Relaxed structures from a DFT study of AsH3 adsorbed on fluorinated anatase TiO2(101), with 5.2 terminal F and 5.2 bridging F per nm²

They can include metastable forms and reference structures, such as a clean host or a free molecule. Learned potentials proposed many of the starting structures, and made any amorphous part.

A slab (AsF24H3O84Ti48), relaxed in r2SCAN+rVV10 with the first 42 atoms held:
160
Lattice="11.3252 0 0 0 10.2475 0 0 0 32" pbc="T T F"
F 3.767 3.546 5.002
F 7.538 3.544 5.002
F 11.314 3.545 5
F 1.879 8.669 5.002
F 5.65 8.667 5.001
F 9.429 8.669 5.001
F 3.764 1.224 6.089
F 7.542 1.224 6.09
F 11.317 1.224 6.089
F 1.877 6.347 6.089
F 5.652 6.347 6.089
F 9.429 6.348 6.089
Ti 3.766 3.128 6.697
Ti 7.542 3.128 6.697
Ti 11.317 3.127 6.695
Ti 1.878 8.25 6.697
Ti 5.652 8.25 6.696
Ti 9.428 8.251 6.696
O 1.878 3.411 6.979
O 5.653 3.412 6.982
O 9.428 3.411 6.98
O 3.765 8.535 6.982
O 7.541 8.535 6.98
O 11.316 8.536 6.98
O 3.765 4.921 7.495
O 7.541 4.921 7.494
O 11.316 4.92 7.494
O 1.878 10.044 7.495
O 5.653 10.044 7.493
O 9.428 10.045 7.494
Ti 3.766 0.142 7.724
Ti 7.541 0.141 7.724
Ti 11.317 0.142 7.724
Ti 1.879 5.265 7.725
Ti 5.654 5.265 7.725
Ti 9.43 5.266 7.725
O 3.767 1.957 8.402
O 7.542 1.957 8.403
O 11.316 1.958 8.403
O 1.879 7.081 8.402
O 5.655 7.081 8.403
O 9.43 7.081 8.403
O 1.878 4.925 9.567
O 5.654 4.925 9.568
O 9.429 4.925 9.568
O 3.767 10.049 9.567
O 7.54 10.048 9.567
O 11.316 10.049 9.567
Ti 3.766 1.676 10.264
Ti 7.541 1.676 10.264
Ti 11.316 1.676 10.264
Ti 1.878 6.8 10.265
Ti 5.654 6.8 10.265
Ti 9.429 6.8 10.265
O 1.879 2.019 10.467
O 5.654 2.019 10.469
O 9.428 2.019 10.469
O 3.766 7.143 10.468
O 7.541 7.143 10.468
O 11.316 7.143 10.468
O 3.766 3.509 11.024
O 7.541 3.509 11.026
O 11.316 3.509 11.024
O 1.879 8.633 11.025
O 5.654 8.632 11.025
O 9.429 8.633 11.025
Ti 1.879 3.854 11.221
Ti 5.654 3.855 11.223
Ti 9.429 3.855 11.223
Ti 3.767 8.979 11.221
Ti 7.541 8.979 11.221
Ti 11.316 8.979 11.221
O 3.766 0.589 11.906
O 7.541 0.587 11.907
O 11.316 0.589 11.907
O 1.879 5.713 11.906
O 5.654 5.713 11.907
O 9.428 5.713 11.907
O 1.879 3.555 13.093
O 5.652 3.556 13.095
O 9.43 3.556 13.095
O 3.767 8.679 13.094
O 7.541 8.678 13.096
O 11.316 8.679 13.094
Ti 3.767 0.287 13.774
Ti 7.541 0.285 13.774
Ti 11.316 0.287 13.774
Ti 1.878 5.411 13.774
Ti 5.654 5.41 13.775
Ti 9.428 5.41 13.775
O 1.879 0.636 13.975
O 5.654 0.633 13.977
O 9.429 0.633 13.977
O 3.767 5.758 13.977
O 7.541 5.759 13.977
O 11.315 5.758 13.976
O 3.767 2.122 14.541
O 7.541 2.122 14.529
O 11.315 2.121 14.541
O 1.878 7.245 14.537
O 5.654 7.245 14.54
O 9.428 7.246 14.54
Ti 1.879 2.46 14.746
Ti 3.767 7.583 14.748
Ti 7.541 7.584 14.75
Ti 11.316 7.583 14.748
Ti 5.655 2.458 14.75
Ti 9.427 2.458 14.75
O 1.878 4.348 15.426
O 5.659 4.346 15.431
O 9.424 4.346 15.432
O 3.764 9.471 15.429
O 7.541 9.471 15.432
O 11.318 9.47 15.429
O 1.879 2.194 16.608
O 5.668 2.188 16.609
O 9.414 2.188 16.608
O 3.766 7.315 16.608
O 7.542 7.315 16.613
O 11.316 7.315 16.609
Ti 1.879 4.037 17.258
Ti 5.654 4.031 17.262
Ti 9.43 4.03 17.262
Ti 3.766 9.16 17.26
Ti 7.541 9.159 17.264
Ti 11.316 9.16 17.26
O 3.765 4.375 17.499
O 7.542 4.35 17.539
O 11.318 4.375 17.499
O 1.879 9.488 17.514
O 5.654 9.494 17.511
O 9.428 9.493 17.51
O 3.764 0.757 18.022
O 11.318 0.756 18.022
O 1.879 5.882 18.036
O 5.657 5.877 18.028
O 9.426 5.877 18.029
O 7.542 0.754 18.055
Ti 1.878 1.038 18.321
Ti 5.652 1.034 18.334
Ti 9.429 1.034 18.337
Ti 3.767 6.16 18.323
Ti 7.542 6.158 18.327
Ti 11.316 6.16 18.323
F 1.878 2.943 18.904
F 5.588 2.935 18.904
F 9.496 2.933 18.904
F 3.771 8.063 18.907
F 7.541 8.066 18.909
F 11.312 8.064 18.907
F 1.879 0.62 20.016
F 5.621 0.594 20.025
F 9.464 0.587 20.025
F 3.776 5.732 20.016
F 11.309 5.732 20.017
F 7.54 5.758 20.029
As 7.512 2.939 21.66
H 6.36 3.723 22.254
H 8.538 3.76 22.412
H 7.45 1.892 22.754

A slab (AsF24H3O84Ti48), relaxed in r2SCAN+rVV10 with the first 42 atoms held:
160
Lattice="11.3252 0 0 0 10.2475 0 0 0 32" pbc="T T F"
F 3.767 3.546 5.002
F 7.538 3.544 5.002
F 11.314 3.545 5
F 1.879 8.669 5.002
F 5.65 8.667 5.001
F 9.429 8.669 5.001
F 3.764 1.224 6.089
F 7.542 1.224 6.09
F 11.317 1.224 6.089
F 1.877 6.347 6.089
F 5.652 6.347 6.089
F 9.429 6.348 6.089
Ti 3.766 3.128 6.697
Ti 7.542 3.128 6.697
Ti 11.317 3.127 6.695
Ti 1.878 8.25 6.697
Ti 5.652 8.25 6.696
Ti 9.428 8.251 6.696
O 1.878 3.411 6.979
O 5.653 3.412 6.982
O 9.428 3.411 6.98
O 3.765 8.535 6.982
O 7.541 8.535 6.98
O 11.316 8.536 6.98
O 3.765 4.921 7.495
O 7.541 4.921 7.494
O 11.316 4.92 7.494
O 1.878 10.044 7.495
O 5.653 10.044 7.493
O 9.428 10.045 7.494
Ti 3.766 0.142 7.724
Ti 7.541 0.141 7.724
Ti 11.317 0.142 7.724
Ti 1.879 5.265 7.725
Ti 5.654 5.265 7.725
Ti 9.43 5.266 7.725
O 3.767 1.957 8.402
O 7.542 1.957 8.403
O 11.316 1.958 8.403
O 1.879 7.081 8.402
O 5.655 7.081 8.403
O 9.43 7.081 8.403
O 1.878 4.925 9.567
O 5.653 4.925 9.568
O 9.429 4.925 9.568
O 3.767 10.049 9.567
O 7.54 10.048 9.567
O 11.316 10.049 9.567
Ti 3.766 1.676 10.265
Ti 7.541 1.676 10.264
Ti 11.316 1.676 10.264
Ti 1.879 6.8 10.265
Ti 5.654 6.8 10.265
Ti 9.429 6.799 10.265
O 1.879 2.019 10.468
O 5.654 2.019 10.469
O 9.429 2.019 10.469
O 3.766 7.143 10.468
O 7.541 7.143 10.468
O 11.316 7.143 10.468
O 3.766 3.509 11.024
O 7.541 3.508 11.025
O 11.316 3.509 11.024
O 1.879 8.633 11.024
O 5.654 8.632 11.025
O 9.429 8.633 11.025
Ti 1.879 3.854 11.221
Ti 5.654 3.854 11.222
Ti 9.429 3.855 11.223
Ti 3.766 8.979 11.221
Ti 7.541 8.979 11.222
Ti 11.316 8.979 11.221
O 3.766 0.589 11.907
O 7.541 0.587 11.907
O 11.316 0.589 11.907
O 1.879 5.712 11.906
O 5.655 5.713 11.907
O 9.428 5.713 11.907
O 1.879 3.555 13.093
O 5.652 3.556 13.095
O 9.43 3.556 13.095
O 3.766 8.679 13.094
O 7.542 8.678 13.096
O 11.316 8.679 13.094
Ti 3.766 0.287 13.774
Ti 7.541 0.285 13.774
Ti 11.316 0.287 13.774
Ti 1.879 5.411 13.774
Ti 5.654 5.41 13.775
Ti 9.428 5.409 13.775
O 1.879 0.636 13.976
O 5.654 0.633 13.977
O 9.429 0.632 13.977
O 3.767 5.758 13.977
O 7.541 5.759 13.977
O 11.316 5.758 13.977
O 3.767 2.121 14.54
O 7.541 2.122 14.53
O 11.315 2.121 14.54
O 1.879 7.245 14.537
O 5.654 7.245 14.54
O 9.428 7.246 14.54
Ti 1.878 2.46 14.746
Ti 5.655 2.458 14.749
Ti 3.767 7.583 14.748
Ti 7.541 7.584 14.75
Ti 11.316 7.583 14.748
Ti 9.427 2.458 14.751
O 1.878 4.348 15.426
O 5.659 4.346 15.431
O 9.425 4.346 15.432
O 3.765 9.47 15.429
O 7.54 9.471 15.432
O 11.318 9.47 15.429
O 1.878 2.194 16.608
O 5.668 2.187 16.608
O 9.415 2.187 16.608
O 3.766 7.315 16.609
O 7.542 7.315 16.613
O 11.316 7.315 16.609
Ti 1.879 4.037 17.258
Ti 5.654 4.033 17.262
Ti 9.43 4.029 17.263
Ti 3.766 9.159 17.261
Ti 7.542 9.158 17.264
Ti 11.316 9.16 17.26
O 3.764 4.374 17.499
O 7.542 4.351 17.537
O 11.318 4.374 17.501
O 1.878 9.488 17.514
O 5.654 9.493 17.512
O 9.428 9.493 17.509
O 3.764 0.756 18.022
O 11.317 0.756 18.024
O 1.879 5.881 18.036
O 5.657 5.877 18.027
O 9.426 5.877 18.03
O 7.542 0.754 18.053
Ti 1.878 1.037 18.322
Ti 5.652 1.034 18.331
Ti 9.429 1.033 18.34
Ti 3.767 6.159 18.323
Ti 7.542 6.158 18.327
Ti 11.315 6.16 18.324
F 1.88 2.943 18.904
F 5.591 2.936 18.902
F 9.492 2.931 18.905
F 3.77 8.063 18.907
F 7.542 8.065 18.909
F 11.312 8.063 18.907
F 1.88 0.619 20.017
F 5.625 0.604 20.024
F 9.461 0.58 20.025
F 3.777 5.73 20.016
F 11.309 5.733 20.017
F 7.538 5.758 20.03
As 7.422 2.945 21.675
H 6.127 3.64 22.042
H 8.231 3.84 22.59
H 7.238 1.895 22.752

A slab (AsF24H3O84Ti48), relaxed in r2SCAN+rVV10 with the first 42 atoms held:
160
Lattice="11.3252 0 0 0 10.2475 0 0 0 32" pbc="T T F"
F 3.767 3.546 5.002
F 7.538 3.544 5.002
F 11.314 3.545 5
F 1.879 8.669 5.002
F 5.65 8.667 5.001
F 9.429 8.669 5.001
F 3.764 1.224 6.089
F 7.542 1.224 6.09
F 11.317 1.224 6.089
F 1.877 6.347 6.089
F 5.652 6.347 6.089
F 9.429 6.348 6.089
Ti 3.766 3.128 6.697
Ti 7.542 3.128 6.697
Ti 11.317 3.127 6.695
Ti 1.878 8.25 6.697
Ti 5.652 8.25 6.696
Ti 9.428 8.251 6.696
O 1.878 3.411 6.979
O 5.653 3.412 6.982
O 9.428 3.411 6.98
O 3.765 8.535 6.982
O 7.541 8.535 6.98
O 11.316 8.536 6.98
O 3.765 4.921 7.495
O 7.541 4.921 7.494
O 11.316 4.92 7.494
O 1.878 10.044 7.495
O 5.653 10.044 7.493
O 9.428 10.045 7.494
Ti 3.766 0.142 7.724
Ti 7.541 0.141 7.724
Ti 11.317 0.142 7.724
Ti 1.879 5.265 7.725
Ti 5.654 5.265 7.725
Ti 9.43 5.266 7.725
O 3.767 1.957 8.402
O 7.542 1.957 8.403
O 11.316 1.958 8.403
O 1.879 7.081 8.402
O 5.655 7.081 8.403
O 9.43 7.081 8.403
O 1.878 4.925 9.567
O 5.654 4.925 9.568
O 9.429 4.925 9.568
O 3.767 10.049 9.567
O 7.54 10.048 9.567
O 11.316 10.049 9.567
Ti 3.766 1.676 10.264
Ti 7.541 1.676 10.264
Ti 11.316 1.676 10.264
Ti 1.879 6.8 10.265
Ti 5.654 6.8 10.265
Ti 9.429 6.799 10.265
O 1.879 2.019 10.468
O 5.654 2.019 10.469
O 9.429 2.019 10.469
O 3.766 7.143 10.468
O 7.542 7.143 10.468
O 11.316 7.143 10.468
O 3.766 3.509 11.024
O 7.541 3.508 11.025
O 11.316 3.509 11.024
O 1.879 8.633 11.025
O 5.654 8.632 11.025
O 9.429 8.633 11.025
Ti 1.879 3.854 11.221
Ti 5.654 3.855 11.222
Ti 9.429 3.855 11.223
Ti 3.767 8.979 11.221
Ti 7.541 8.978 11.221
Ti 11.316 8.979 11.221
O 3.766 0.589 11.907
O 7.541 0.587 11.907
O 11.316 0.589 11.907
O 1.879 5.712 11.906
O 5.655 5.713 11.907
O 9.428 5.713 11.907
O 1.879 3.554 13.093
O 5.652 3.556 13.095
O 9.43 3.556 13.095
O 3.767 8.679 13.095
O 7.542 8.678 13.096
O 11.316 8.679 13.094
Ti 3.767 0.287 13.774
Ti 7.541 0.285 13.774
Ti 11.316 0.287 13.774
Ti 1.879 5.411 13.774
Ti 5.654 5.41 13.775
Ti 9.429 5.409 13.775
O 1.879 0.636 13.976
O 5.654 0.633 13.977
O 9.429 0.632 13.978
O 3.767 5.758 13.977
O 7.541 5.759 13.977
O 11.316 5.758 13.976
O 3.767 2.121 14.541
O 7.541 2.122 14.53
O 11.315 2.121 14.54
O 1.879 7.245 14.537
O 5.654 7.245 14.54
O 9.428 7.245 14.54
Ti 1.879 2.46 14.746
Ti 5.655 2.458 14.749
Ti 3.767 7.583 14.748
Ti 7.541 7.584 14.75
Ti 11.316 7.583 14.748
Ti 9.427 2.458 14.751
O 1.878 4.348 15.426
O 5.659 4.346 15.431
O 9.425 4.346 15.432
O 3.765 9.47 15.429
O 7.541 9.471 15.432
O 11.318 9.47 15.429
O 1.878 2.194 16.608
O 5.668 2.187 16.609
O 9.415 2.187 16.608
O 3.766 7.315 16.609
O 7.542 7.315 16.613
O 11.316 7.315 16.609
Ti 1.879 4.037 17.258
Ti 5.653 4.032 17.262
Ti 9.43 4.029 17.263
Ti 3.766 9.159 17.261
Ti 7.542 9.158 17.264
Ti 11.316 9.16 17.26
O 3.764 4.375 17.499
O 7.542 4.35 17.538
O 11.318 4.374 17.5
O 1.878 9.488 17.514
O 5.654 9.493 17.511
O 9.428 9.493 17.51
O 3.764 0.756 18.022
O 11.318 0.756 18.022
O 1.879 5.881 18.036
O 5.657 5.877 18.027
O 9.426 5.877 18.03
O 7.542 0.754 18.055
Ti 1.878 1.037 18.321
Ti 5.652 1.034 18.332
Ti 9.429 1.034 18.339
Ti 3.767 6.16 18.323
Ti 7.542 6.158 18.327
Ti 11.316 6.16 18.323
F 1.879 2.943 18.904
F 5.589 2.936 18.903
F 9.494 2.932 18.905
F 3.77 8.063 18.907
F 7.542 8.065 18.909
F 11.312 8.063 18.907
F 1.879 0.62 20.017
F 5.623 0.6 20.025
F 9.464 0.582 20.025
F 3.777 5.731 20.016
F 11.309 5.733 20.017
F 7.538 5.757 20.03
As 7.458 2.935 21.662
H 6.2 3.651 22.11
H 8.337 3.809 22.532
H 7.321 1.882 22.743
